crystal & case & method & remark & excess specific resistance relative to the clean boundary [fΩ m²] & AR [fΩ m²] & mean electron reflectance [%] & Landauer conductance per unit area [×10¹⁵ S/m²] \\
\hline
oxygen at a Σ13 (510)[001] symmetrical tilt grain boundary in body-centered cubic tungsten & at interstitial sites, 3.91 atoms nm⁻² of solute & r2SCAN + Landauer transport & this method missed its lab check on pure metals' clean boundaries; may not be converged & 0.738 & 1.53 & 57.3 & 0.3754 \\